Within HSE, AgCrGeS3 (Cmcm) is found to have a calculated bandgap of 1.4 eV.
C$_{15}$H$_{13}$MnN$_2$O$_4$ (P-1, No. 2) was studied in r2SCAN+rVV10 shifted to the HSE06 gap, where its direct absorption onset at α = 1 μm⁻¹ equals 3.15 eV, its calculated absorption threshold measured from the band-gap energy equals 0.03 eV, its direct absorption onset at α = 10 μm⁻¹ equals 3.17 eV, its direct absorption coefficient at 589 nm equals 0.00 per μm and its ideal solar cell efficiency for a 0.5 μm thick absorber with direct absorption only equals 2.3 %.
Within r²SCAN, Fe$_2$Tl$_3$S$_4$ (Pnma, No. 62) is found to have a sulfur 3p band centre (filled states only, valence band top at zero) of -2.79 eV.
TlRbO$_2$ (R-3m, No. 166) was studied in r²SCAN, where its average net Bader charge per Rb atom equals 0.83 e, its average net Bader charge per Tl atom equals 1.50 e and its average net Bader charge per O atom equals -1.16 e.